Q: What does HSE give for a missing O atom (v_{O}) in trigonal Fr3Lu(PO4)2 (space group P-3m1, no. 164) (2d site at (1/3, 2/3, 0.87)) (remark: further charges may be stable)?
A: The transition level above valence band (+2/+1) is 1.71 eV, the transition level below conduction band (+2/+1) is 4.37 eV, the transition level above valence band (+1/0) is 2.81 eV and the transition level below conduction band (+1/0) is 3.27 eV.

Task: estimate the r2SCAN with HSE06 band edges result for a F self-interstitial (F_{i}) in PbCl2-type BaF2.
Answer: transition level above valence band (+1/0) 0.99 eV, transition level below conduction band (+1/0) 8.12 eV, transition level above valence band (0/-1) 2.25 eV and transition level below conduction band (0/-1) 6.87 eV

Q: What does r²SCAN give for an Al–vacancy defect pair (Al_{Zn}–v_{Se}) in zinc-blende ZnSe (space group F-43m, no. 216) (remark: the host may rearrange around Al_Zn–v_Se(0))?
A: The metastable transition level above valence band (+1/0) is 1.75 eV.

Q: What does HSE give for rhombohedral GeP2Se6 (space group R3, no. 146)?
A: The calculated layer band gap is 1.40 eV.

Task: estimate the r²SCAN result for Si migration by the interstitial mechanism in SnO (space group P4/nmm) (tetragonal, charge 0) (remark: In r2SCAN a form with the displaced host atom further from the guest, or the host further rearranged, lies up to 0.2 eV below the lowest compact form; In r2SCAN, at the lowest form, the triplet lies only +0.07 eV from the closed shell before it relaxes, and no path was calculated in it).
Answer: migration barrier (within the (0 0 1) plane) 1.90 eV

Task: estimate the r2SCAN+rVV10 with HSE06 band edges result for a Te-on-S antisite (Te_{S}) in tetragonal Cd5TeS4 (space group I-4m2, no. 119) (defect at 4f (0, 0.5, 0.64), synthesis conditions under which it forms most readily).
Answer: formation energy with Fermi level in mid gap 0.11 eV

Task: estimate the r2SCAN+rVV10 result for monoclinic Cr3Nb5Se20 (chromium niobium selenide) (space group Pm, no. 6).
Answer: layer thickness between outermost nuclei 7.96 Å, layer spacing in the crystal 8.34 Å and shortest contact between layers 3.00 Å

Q: What does HSE give for Cr at the Ta position (Cr_{Ta}) in alpha-BiTaO4?
A: The transition level above valence band (+1/0) is 0.91 eV, the transition level below conduction band (+1/0) is 3.54 eV, the transition level above valence band (0/-1) is 1.41 eV, the transition level below conduction band (0/-1) is 3.04 eV, the transition level above valence band (-1/-2) is 1.77 eV and the transition level below conduction band (-1/-2) is 2.68 eV.

Task: estimate the r2SCAN with HSE06 band edges result for a Rh self-interstitial (Rh_{i}) in spinel ZnRh2O4 (at the allowed chemical potentials that minimize its formation energy) (remark: further charges may be stable).
Answer: formation energy with Fermi level in mid gap 5.79 eV

Q: What does r2SCAN+rVV10 with HSE06 band edges give for Y on Sr's site in rock-salt SrTe (space group Fm-3m) (in the growth that favours it most) (remark: further charges may be stable)?
A: The formation energy with Fermi level in mid gap is -0.60 eV.

Task: estimate the r2SCAN with HSE06 band edges result for Se vacancy in CuBeGaSe3 (space group Cm) (site 2a at 0.49 0 0.73, in the growth that favours it most).
Answer: formation energy with Fermi level in mid gap 1.82 eV

Q: What does r²SCAN give for the (10-12) surface of DyCuSi (space group P63/mmc) (ending in CuSi over 2 Dy)?
A: The surface energy is 1.40 J/m2.